First-principles data

Pd2CuGa8 in C2/m | r²SCAN | formation energy: -0.22 eV/atom
TlCrSn2Cl8 in P-1 | r2SCAN+U+rVV10 (remark: Some of its fitted couplings may be false, so none of these values can be relied on) | mean spins with what they induce (Cr): 3 μB